Computed values

| Formula | Space group | System | Method | Remark | Theoretical band gap narrowing [eV] | Valence band edge relative to the perfect crystal's [eV] | Conduction band edge relative to the perfect crystal's [eV] |
|---|---|---|---|---|---|---|---|
| carborundum | #216 | APB on (110), slid off the ideal structure parallel to the fault plane, biaxially compressed by 2% in that plane, fault repeat distance 30 Å | TASK on r2SCAN geometries | not checked against measurements; a shift away from the gap comes only from the repetition; not converged with the faults' spacing | 0.753 | 0.794 | 0.041 |